{"compound": "clean (110) surface of Mo", "system": "reaction Ru(dmbd)(CO)3 → Ru(dmbd)(CO)2* + CO* (dissociative adsorption; dmbd = 2,3-dimethylbutadiene), 1.12 nm² surface cell", "method": "r2SCAN+rVV10", "TS bond length of the Ru–C bond that is cleaved [Å]": 2.82, "minimum possible magnitude of the imaginary frequency at the saddle point [1/cm]": 46}
{"compound": "Ru(0001) (clean surface)", "system": "reaction Ru(C6H6)(chd) → Ru(chd)* + C6H6* (Ru(C6H6)(chd) = (benzene)(1,3-cyclohexadiene)ruthenium), 1.01 nm² supercell", "method": "r2SCAN+rVV10", "remark": "crowded by its periodic images; the saddle covers only part of the step", "Ru-C interatomic distance at the TS geometry (min. of 6 bonds broken in the reaction) [Å]": 3.04, "longest of the 6 scissile Ru–C bond lengths in the TS geometry [Å]": 5.39, "lower bound on the saddle-point imaginary frequency [1/cm]": 102}
{"compound": "Si(100)-(2×1), with one H on each dimer atom", "system": "reaction Ru(chd)(CO)3 → Ru(chd)(CO)2* + CO (Ru(chd)(CO)3 = tricarbonyl(1,3-cyclohexadiene)ruthenium), 1.18 nm² cell", "method": "r2SCAN+rVV10", "d_TS(Ru–C) of the bond cleaved in the reaction [Å]": 2.60, "lower bound on the saddle-point imaginary frequency [1/cm]": 101, "zero-point energy difference between the transition state and the separated reactants [eV]": -0.05}